crystal & case & theory & remark & net energy change of the relaxed slab plus any departed species at rest, relative to the pristine slab and the free projectile [eV] \\
\hline
initially bare Si(100), with buckled dimers (p(2×2)), after adding 13.5 F per nm² & one impact of a neutral 35 eV Ar atom, incident along the normal, on a line that passes 0.72 Å from F 1.0 Å above the top and 1.81 Å from Si 0.2 Å below the top, slab at 0 K & r2SCAN meta-GGA & not checked against measurements; one trajectory, not a mean & 5.68 \\
low-quartz SiO2(0001) with 5.6 HF per nm² in addition to 9.7 geminal silanols per nm² & one impact of a neutral 25 eV Ar atom, normal incidence, aimed 0.1 Å from the highest Si atom, on a line passing 0.63 Å from O 3.1 Å above the top and 0.63 Å from H 2.6 Å above the top, slab at 0 K & r2SCAN meta-GGA & not checked against measurements; a longer run might end differently; one trajectory, not a mean & 2.05 \\